{"compound": "Hf3 N8 Si3", "space_group": "#44", "system": "at 16 GPa", "method": "r2SCAN meta-GGA", "volume [Å^3/atom]": 10.4}